Computed values

Mo3WS8 (Imm2), Sb substituting for Mo (site 2 of 2), 1 in 6
functional: rVV10
remark: doubtful
net spin magnetic moment per cell: 0.152 μB
maximum site-projected spin moment: 0.031 μB

CdZnO2 (Pmm2), neutral Zn vacancy, under +1% of biaxial strain in the (100) plane (on the ordered crystal's own axes), 32-atom cell
functional: DFT-PBEsol
remark: doubtful: the moment doesn't fit the electron count, so bands are partly filled on this k-mesh
net spin magnetic moment per cell: 1.63 μB
maximum site-projected spin moment: 0.177 μB

spinel Sc₂MnSe₄, neutral V_Sc center, supercell of 28 atoms
functional: AM05
net spin magnetic moment per cell: 17 μB
maximum site-projected spin moment: 4.222 μB

Ga₄Al₂P₃As₃ (P3m1, #156), neutral Al_P center (site 3 of 3), supercell of 36 atoms
functional: DFT (LDA)
remark: doubtful: the moment doesn't fit the electron count, so bands are partly filled on this k-mesh
net spin magnetic moment per cell: 0.532 μB
maximum site-projected spin moment: 0.048 μB

Sn3SiO8 (Immm), neutral Sn vacancy (site 2 of 2), 36-atom cell
functional: DFT-PBEsol
net spin magnetic moment per cell: 3.929 μB
maximum site-projected spin moment: 0.569 μB

cinnabar (HgS) (P3221), Sb substituting for S, 1 in 12
functional: DFT-PBEsol
remark: doubtful
net spin magnetic moment per cell: 0.107 μB
maximum site-projected spin moment: 0.022 μB

ordered W₀.₅Mo₀.₅SeS (P3m1, #156), Bi_S center (site 2 of 4), substitution level 1/12
functional: rVV10
remark: doubtful
net spin magnetic moment per cell: 0.477 μB
maximum site-projected spin moment: 0.063 μB

Ba2FeTaO6 (P4/mmm), N substituting for O (next to 1 Ta), 16.7% N
functional: DFT-PBE
net spin magnetic moment per cell: 3.428 μB
maximum site-projected spin moment: 2.663 μB

rock-salt MgS, As_S center, 12.5% As-doped
functional: DFT (LDA)
remark: doubtful
net spin magnetic moment per cell: 0.374 μB
maximum site-projected spin moment: 0.145 μB

ordered BaZr₀.₅Ti₀.₅O₃ (Amm2, #38), Ga_Ti center, substitution level 1/4
functional: DFT-PBE
remark: doubtful
net spin magnetic moment per cell: 0.345 μB
maximum site-projected spin moment: 0.034 μB

ZrSiC2 (P3m1), V substituting for Si (site 2 of 2), 1 in 8
functional: DFT-r2SCAN
net spin magnetic moment per cell: 1 μB
maximum site-projected spin moment: 0.112 μB

Ca₂Ge (Fm3̄m, #225), neutral V_Ge center, supercell of 48 atoms
functional: DFT (LDA)
net spin magnetic moment per cell: 0.002 μB
maximum site-projected spin moment: 0.000 μB

2H-SiC, P_C center, substitution level 1/24
functional: PBEsol+D3(BJ)
remark: doubtful
net spin magnetic moment per cell: 0.318 μB
maximum site-projected spin moment: 0.004 μB

wakefieldite (YVO₄), Cd_Y center, 16.7% Cd-doped
functional: DFT-PBEsol
remark: doubtful: the moment doesn't fit the electron count, so bands are partly filled on this k-mesh
net spin magnetic moment per cell: 0.802 μB
maximum site-projected spin moment: 0.062 μB

TlAlF₄ (P4/mmm, #123), O_F center (1-fold site), 12.5% O-doped
functional: DFT-PBE
net spin magnetic moment per cell: 1 μB
maximum site-projected spin moment: 0.423 μB

HfZrSi2O8 (I-4m2), neutral Si vacancy (site 1 of 2), 36-atom cell
functional: TPSS
net spin magnetic moment per cell: 4.001 μB
maximum site-projected spin moment: 0.718 μB

GaAl3O6 (R3), Pb substituting for Ga, 1 in 4
functional: DFT-PBEsol
net spin magnetic moment per cell: 0.933 μB
maximum site-projected spin moment: 0.224 μB

cubic RbMgF₃, Sr_Rb center, 12.5% Sr-doped
functional: PBEsol+D3
remark: doubtful
net spin magnetic moment per cell: 0.297 μB
maximum site-projected spin moment: 0.016 μB

cubic Na₃Bi, neutral V_Bi center, supercell of 32 atoms
functional: DFT (LDA)
remark: doubtful
net spin magnetic moment per cell: 0.000 μB
maximum site-projected spin moment: 0.000 μB

ordered AlP₀.₅As₀.₅ (P3m1, #156), neutral V_As center, biaxially strained by +1.2% in the (0001) plane, cell of 36 atoms
functional: DFT-r2SCAN
remark: doubtful
net spin magnetic moment per cell: 0.997 μB

ordered Cd₀.₄Zn₀.₆S (Cm, #8), neutral V_Zn center (site 2 of 3), supercell of 30 atoms
functional: DFT (LDA)
remark: doubtful: the moment doesn't fit the electron count, so bands are partly filled on this k-mesh
net spin magnetic moment per cell: 1.589 μB
maximum site-projected spin moment: 0.163 μB

ordered W₀.₅Mo₀.₅O₃ (Pc, #7), Cl_O center (site 3 of 6), 8.33% Cl-doped
functional: TPSS
remark: doubtful: the moment doesn't fit the electron count, so bands are partly filled on this k-mesh
net spin magnetic moment per cell: 0.520 μB
maximum site-projected spin moment: 0.260 μB

spinel Ge₃N₄, C_N center, 12.5% C-doped
functional: revPBE+D3(BJ)
net spin magnetic moment per cell: 0.965 μB
maximum site-projected spin moment: 0.182 μB

Sc₂Ge₂Te₅ (P3̄m1, #164), neutral Te_Sc center, supercell of 36 atoms
functional: DFT (LDA)
remark: doubtful
net spin magnetic moment per cell: 0.164 μB
maximum site-projected spin moment: 0.057 μB